Simulation summary

crystal	system	method	distance from Na to Sb (the 4 nearest Sb) [Å]	stretching force constant between Na and Sb (the 4 nearest Sb) [eV/Å²]
AlSb	Na incorporated on the Al sublattice (Na(Al)), charge state -2	DFT (r2SCAN)	2.84	3.2